First-principles data

AlGaS3 (C2/m, #12), (001) surface, 20.3 Å film | DFT-PBEsol | ionization potential 6.52 eV
ZrGa2-type Al2Ti, (010) surface, 6.1 Å film | WC (remark: doubtful: the k-mesh, or the interpolation on it, may be too coarse) | density of states within about 0.2 eV of the Fermi level 0.433 states/eV per atom